a single bromine atom substituted into the iridium lattice 3.8 Å beneath the (100) face was studied in BEEF-vdW on rescaled rev-vdW-DF2 geometries (remark: the same calculation in rev-vdW-DF2 missed its lab check on pure metals; the real surface reconstructs, unlike this one), where its substitutional formation energy E_f (μ_Br from gaseous HBr minus 1/2 H₂, μ_Ir from bulk solid Ir) equals 4.91 eV.